According to optB88-vdW on rev-vdW-DF2 geometries, an ordered monolayer of the phosphonic acid C6H7O3P (R-PO(OH)2 → RPO3H* + ½ H2, R = phenyl) on bare NiAl(110) (4.33 molecules per nm², 2 per cell) (remark: not checked against measurements) has a ΔE_rxn per molecule (vs uncoated surface + gas, negative if favourable) of -2.87 eV.